- Cl-terminated Si(111) with one Cl per top-layer Si atom, etch step Cl(g) → Cl (on the site's own Si), with the surface's Si-Si and Si-Si (the named bond) parted (the first reaction of Cl• near the Si-Si back bond of (*Si)2SiCl2; once the site has reacted with 1 Cl2), surface unit cell of 1.15 nm²: rev-vdW-DF2//r2SCAN+rVV10 (remark: not checked against measurements; an adsorbed atom starts beneath the surface; includes the strain of a crowded layer; without the halogen atom's spin-orbit coupling) E_ads before reaction (negative = bound) -0.52 eV
- NbAl3 (niobium trialuminide) (space group I4/mmm), H(i) diffusion, over-barrier hopping only, D_min direction [001]: RPBE + harmonic transition-state theory on rescaled r2SCAN geometries and vibrations (remark: not checked against measurements) log₁₀[D(100 °C)/(m² s⁻¹)] -18.0, log₁₀[D(400 °C)/(m² s⁻¹)] -12.2, log₁₀[D(800 °C)/(m² s⁻¹)] -9.6, effective activation energy of diffusivity, −kB d(ln D)/d(1/T), at 400 °C 0.96 eV, log10 D0 (D0 in m²/s, T = 400 °C) -5.0
- cyclo-CCCHCHCHCH_ads at the Ir(111) surface: rev-vdW-DF2 (remark: this method missed its lab check) formation energy (reference species: CH4(g), H2(g)) 5.90 eV
- reaction H2* → 2 H* on Ru(0001) precovered with 1.3 chd per nm², 1.59 nm² cell, chd: 1,3-cyclohexadiene: rev-vdW-DF2 (remark: the search may have missed a lower arrangement of the layer) H–H separation in the transition state of the bond undergoing scission 1.12 Å, magnitude of the TS imaginary frequency with the slab atoms held fixed 668 1/cm, Bader charge on the adsorbate in the transition state (net) -0.14 e, ΔE_ZPE‡ for the forward reaction -0.06 eV
- SiMe4 adsorbed on a free sheet of graphene, adsorbed as the whole molecule, 0.77 per square nanometre: r2SCAN+rVV10 minimum nonbonded H(ads)···C(surf) distance 2.78 Å
- polar Pca2₁ phase of Hf0.5Zr0.5O2 with 6.25 cat.% Al and compensating vacancies on 1.56% of O sites, epitaxially strained to the (001) plane of the polar phase at -2% biaxial strain, in its own lowest-energy orientation, single Hf15Zr15Al2O63 SQS: r2SCAN+rVV10 ECN(Al) 5.0, average bond length of Al 1.905 Å, ECN(Hf) 6.6, average bond length of Hf 2.125 Å, ECN(Zr) 6.5, average bond length of Zr 2.134 Å
- polar Pca2₁ phase of ZrO2 with 3.12 cat.% Mn and compensating vacancies on 1.56% of O sites, zero external stress, single Zr31MnO63 SQS cell, concerted ferroelectric switching via tetragonal geometry: r2SCAN+rVV10 transition-state volume per cation 33.92 Å³, theoretical band gap (at the transition state) 2.3 eV
- Σ57 [1-10] symmetric tilt grain boundary on the (445) plane of body-centred cubic Mo: GGA-PBEsol (remark: the same calculation in r2SCAN missed its lab check) grain boundary energy 2.050 J/m2
- cubic scandium oxide (space group Ia-3), scandium–oxygen divacancy (V(Sc)–V(O)), net charge -1, at the Sc lattice position having 6 O atoms 2.08 to 2.16 Å away: r²SCAN Bader charge of one Sc atom 4.0 Å from the defect center 2.07 e, Bader charge of one Sc atom 4.1 Å from the defect center 2.07 e
- baddeleyite-type hafnium oxide, O-Sn pair (O(i)–Sn(Hf)), charge 0, at a 3-fold site of O, C1 symmetry, atom: the defect's O, with 1 O and 3 Hf as neighbours: r²SCAN on-site IFC along the stiffest principal axis (rest of the lattice fixed) 26.9 eV/Å², second-largest eigenvalue of the single-atom Hessian (all other atoms frozen) 10.7 eV/Å², lowest eigenvalue of the single-atom Hessian (all other atoms frozen) 4.65 eV/Å²
- the reaction Zn(N(CH3)2)* → Zn* + N(CH3)2* on W(110): rev-vdW-DF2 (remark: this method missed its lab check) intrinsic activation energy of the surface step, from the adsorbed reactant 0.06 eV
- gaseous ZrCpH2, name: (cyclopentadienyl)dihydridozirconium: ωB97M-V without VV10//ωB97X-D3(BJ) electric dipole moment 2.28 D